Calculated properties

crystal; symmetry; functional; formation energy from the elements [eV per atom]
KHgF3; R3c; optB86b-vdW; -2.06
barium yttrium oxide (BaY2O4); Pnma; r2SCAN meta-GGA; -3.58